formula, system, method, remark, Al 2p3/2 core-level shift with respect to the substrate line [eV], initial-state contribution to the Al 2p3/2 core-level shift relative to the substrate peak [eV], screening component of the substrate-referenced aluminum 2p3/2 binding-energy shift [eV]
hydroxylated (1-102) surface of α-Al2O3 with OH coverages of 4.1 nm⁻² (terminal) and 4.1 nm⁻² (bridging), "surface Al atom (bonded to 5 O, and to C of the adsorbate; 1.6 Å below the adsorbate-free surface's top heavy atom) beside reacted AlMe3 (split into C2H6Al (on Al and O) and CH3 (on Al)), θ = 0.82 nm⁻²", r²SCAN ΔSCF on r²SCAN+rVV10 geometries, "its lab check passed, but had no case like this; other products may be lower", 0.32, 0.30, 0.02